First-principles data

Q: What does DFT-r2SCAN give for silicon carbide (SiC) (P63mc) (B4 structure, fully relaxed (pure) shear in the (10-10)[-12-10] system)?
A: The shortest Si-C distance (among the unstrained crystal's neighbours, at the highest stress) is 1.82 Å and the longest Si-C distance (among the unstrained crystal's neighbours, at the highest stress) is 1.99 Å.